crystal, case, functional, remark, result
polar orthorhombic (Pca21) Hf0.5Zr0.5O2 with Zn on 3.12% of the cation sites and compensating vacancies on 1.56% of the O sites, "stress-free, one Zr16Hf15ZnO63 SQS, homogeneous ferroelectric reversal along the tetragonal-mediated path", HSE06 on r2SCAN+rVV10 geometries, -, calculated Eg (at the transition state) 5.5 eV
"AlN, layered hexagonal, buckling suppressed by constraint, In dopant on 8.33% of cation sites", "unstressed, disorder represented by a single Al44In4N48 quasirandom cell", HSE06 on r2SCAN+rVV10 geometries, this method missed its lab check, calculated Eg (counting any defect levels) 4.0 eV
"(Ga, P) co-doped anatase TiO2 (1 Ga_Ti + 1 P_Ti in 8 f.u.)", "stress-free P1 structure, lowest-energy arrangement identified", DD-PBE0 on r2SCAN+rVV10 geometries, not checked against measurements, calculated Eg 3.8 eV
"Ti-doped m-ZrO2 (P21/c), 9.38 cat% Ti", "unstressed, disorder represented by a single Zr29Ti3O64 quasirandom cell", HSE06 hybrid DFT, not checked against measurements, calculated Eg (counting any defect levels) 4.8 eV